BaZrO3 (I4/mcm), interstitial Zr by DD-RSH-CAM (remark: further charges may be stable) => transition level above valence band (0/-1) 5.16 eV, transition level below conduction band (0/-1) 0.66 eV, transition level above valence band (-1/-2) 5.49 eV, transition level below conduction band (-1/-2) 0.33 eV
CoSn-type PbRh, (0001) face, terminated by half a plane of Pb over Rh₃Pb by DFT-r2SCAN => tensile surface stress averaged over directions 1.9 N/m
Y₃Si₂O₈Cl (Pnma), (100) face, terminated by YO₂ over 2 O by DFT-r2SCAN => surface energy 1.14 J/m2
tungstenite (WS₂) (P6₃/mmc), interstitial C atom (Cᵢ) by r²SCAN+rVV10 with HSE06 band edges => unpaired electrons (charge -1) 1, unpaired electrons (charge -2) 0.00
Mo₂Ti₂C₃ (C2/m), (001) face, terminated by Mo over C by DFT-r2SCAN => work function 3.75 eV
AlCuBr₄ (P4̄2c), Mg atom occupying an Al lattice site (MgAl) by r²SCAN+rVV10 with HSE06 band edges (remark: further charges may be stable) => zero phonon line (electron capture at charge 0) 2.89 eV, relaxation energy (electron capture at charge 0) 0.24 eV, mean phonon energy (electron capture at charge 0) 34 meV, lower bound on the Huang Rhys factor (electron capture at charge 0) 6.9, classical barrier to nonradiative capture (electron capture at charge 0) 7.42 eV, emission peak if radiative (electron capture at charge 0) 2.65 eV
CrYO₄F (C2/m), (110) face, terminated by F over O, from the bulk band edges by DFT-r2SCAN => electron affinity 6.46 eV
AcHAt₂ (R3m) by r²SCAN+rVV10 => energy of formation -1.34 eV/atom
Ni₂Si (P6̄2m), (112̄0) face, terminated by 2 Ni over Ni by DFT-r2SCAN => work function 4.88 eV; vs measured: Ni2Si (Pnma): work function = 4.9 eV
TaBa₃NaO₆ (R3̄c), O vacancy defect (VO) by r²SCAN with HSE06 band edges (remark: further charges may be stable) => transition level above valence band (+2/+1) 3.06 eV, transition level below conduction band (+2/+1) 1.86 eV, transition level above valence band (+1/0) 4.14 eV, transition level below conduction band (+1/0) 0.78 eV
ordered AgGa₀.₅Al₀.₅S₂ (I4̄), (101) face, terminated by Ag over S, Ag, S and Al, from the bulk band edges by DFT-HSE06 => ionization energy 6.44 eV
cubic Sc₂O₃ (Ia3̄), defect pair of an O vacancy defect and a Si atom occupying a Sc lattice site (VO–SiSc) by DFT-HSE06 => metastable transition level above valence band (-2/-3) 5.03 eV, metastable transition level below conduction band (-2/-3) 0.66 eV